Compound; System; Method; Remark; Result
O vacancy near the interface in HfO2/SiO2/Si(001); 1.1 Å into the amorphous HfO2 from interface 2, the first interface of SiO2 with HfO2, total charge +1, reaction: H in the O vacancy → the vacancy + H on a nearby anion; HSE06 + transition-state theory with a kT/h prefactor; "one path at one site in one model; not checked against measurements"; "log10 of the forward rate constant (s⁻¹) from the ZPE-corrected barrier at 125 °C -26.3; log10 of the forward rate constant (s⁻¹) from the ZPE-corrected barrier at 400 °C -10.1"
threefold-coordinated Si atom bonded to two Si and one O, close to the SiO2/Si(001) interface; 1.2 Å into the Si from interface 1, total charge 0, reaction: Si-H + H2O → Si-OH + H2; HSE06 + transition-state theory with a kT/h prefactor; "one path at one site in one model; not checked against measurements"; "log10 of the forward rate constant (s⁻¹) from the ZPE-corrected barrier at 125 °C -2.4; log10 of the forward rate constant (s⁻¹) from the ZPE-corrected barrier at 400 °C 4.1"
dangling bond of Si3≡Si• type near the Si(001)/Al2O3 interface; 0.9 Å into the Si from interface 1, the upper (001) face of Si against Al2O3, total charge 0, reaction: Si• + NH3 → Si-NH2 + H; r2SCAN + transition-state theory with a kT/h prefactor; "one path at one site in one model; the bonds that change differ from those named; the released atom ends up bonded, not free; not checked against measurements"; "log10 of the forward rate constant (s⁻¹) from the ZPE-corrected barrier at 125 °C -6.0; log10 of the forward rate constant (s⁻¹) from the ZPE-corrected barrier at 400 °C 2.0"
•N≡Ga3 center near the interface of Al2O3 on Al0.25Ga0.75N(0001); 1.0 Å into the Al0.25Ga0.75N from interface 2, the N face, (000-1), of Al0.25Ga0.75N against Al2O3, total charge +1, reaction: among the atoms of N-H + H on an anion, a step that breaks N-H and O-H and forms N-H and O-H; r2SCAN + transition-state theory with a kT/h prefactor; "one path at one site in one model; a more direct path may be much lower; a higher saddle may be missing; not checked against measurements"; "log10 of the forward rate constant (s⁻¹) from the ZPE-corrected barrier at 125 °C -14.2; log10 of the forward rate constant (s⁻¹) from the ZPE-corrected barrier at 400 °C -2.9; base-10 logarithm of the reverse rate constant (s⁻¹) including zero-point energy at 125 °C -14.2; base-10 logarithm of the reverse rate constant (s⁻¹) including zero-point energy at 400 °C -2.9"
regular hafnium-oxygen bond near the interface of amorphous HfO2 on amorphous In2O3; 1.5 Å into the amorphous HfO2 from interface 2, total charge 0, reaction: Hf-O + H2O → Hf-OH + H-O; r2SCAN+rVV10 + transition-state theory with a kT/h prefactor; "one path at one site in one model; the bonds that change differ from those named; not checked against measurements"; "log10 of the forward rate constant (s⁻¹) from the ZPE-corrected barrier at 125 °C 3.5; log10 of the forward rate constant (s⁻¹) from the ZPE-corrected barrier at 400 °C 7.5; base-10 logarithm of the reverse rate constant (s⁻¹) including zero-point energy at 125 °C 8.5; base-10 logarithm of the reverse rate constant (s⁻¹) including zero-point energy at 400 °C 10.6"
a regular O atom near the interface of amorphous HfO2 on amorphous InGaZnO4; 1.4 Å into the amorphous InGaZnO4 from interface 1, total charge +1, reaction: O-H → H on another O, sought towards the channel's middle; r2SCAN + transition-state theory with a kT/h prefactor; "one path at one site in one model; not checked against measurements"; "log10 of the forward rate constant (s⁻¹) from the ZPE-corrected barrier at 125 °C 8.6; log10 of the forward rate constant (s⁻¹) from the ZPE-corrected barrier at 400 °C 10.6"
near-interface Ga dangling bond with three As back-bonds at HfO2/GaAs(110); 1.0 Å into the GaAs from interface 1, the upper (110) face of GaAs against HfO2, total charge 0, reaction: Ga• + H2 → Ga-H + H; r2SCAN + transition-state theory with a kT/h prefactor; "one path at one site in one model; the H2 is bound to the site; the released atom ends up bonded, not free; not checked against measurements"; "log10 of the forward rate constant (s⁻¹) from the ZPE-corrected barrier at 125 °C 5.1; log10 of the forward rate constant (s⁻¹) from the ZPE-corrected barrier at 400 °C 8.5"
dangling bond of Si3≡C• type near the Al2O3/4H-SiC(0001) interface; 1.0 Å into the 4H-SiC from interface 2, the C face, (000-1), of 4H-SiC against Al2O3, total charge +1, reaction: among the atoms of C-H + H in a bond of the channel, a step that breaks C-Si, C-H and Si-H and forms C-H, C-Si and O-Al; r2SCAN + transition-state theory with a kT/h prefactor; "one path at one site in one model; a more direct path may be much lower; the same calculation in HSE06 missed its lab check"; "log10 of the forward rate constant (s⁻¹) from the ZPE-corrected barrier at 125 °C 1.0; log10 of the forward rate constant (s⁻¹) from the ZPE-corrected barrier at 400 °C 6.1; base-10 logarithm of the reverse rate constant (s⁻¹) including zero-point energy at 125 °C 6.9; base-10 logarithm of the reverse rate constant (s⁻¹) including zero-point energy at 400 °C 9.6"